transition-state theory on rev-vdW-DF2//r²SCAN+rVV10 (no better than guessing on published processes) run on pristine Ru(0001) compared to a-TiO2 with a surface OH density of 4.1 per nm², initial uptake of tricarbonyl(trimethylenemethane)ruthenium after the inhibitor trimethoxy(propyl)silane (100 Pa; a full layer wherever it stays), partial pressure of the precursor: 10 Pa (remark: this method missed its lab check on sticking probabilities; first steps on ideal surfaces, not a film's selectivity; one patch of a glass that a learned potential made; this approach missed its lab check on selectivity; uptake on Ru(0001) may be too high; uptake on TiO2 may be too high) finished: decadic logarithm of the uptake rate ratio r(Ru(0001))/r(TiO2) at 150 °C = 9.3, decadic logarithm of the uptake rate ratio r(Ru(0001))/r(TiO2) at 250 °C = 7.4